Simulation summary

| crystal | space group | method | energy separation ΔE to the next valence band [eV] |
|---|---|---|---|
| SrBaTeSe | R3m | r²SCAN+rVV10 | 0.00 |